Computed values

Q: What does RPBE give for C solute at an asymmetric (10 9̄ 1̄ 7)/(5 1̄1 6 7) boundary (θ = 22°) in HCP Ru (lowest-energy configuration from the search, coverage 6.75 nm⁻²) (remark: not checked against measurements)?
A: The E_seg relative to the most stable site in bulk Ru, averaged per solute atom (negative if bound) is -1.17 eV.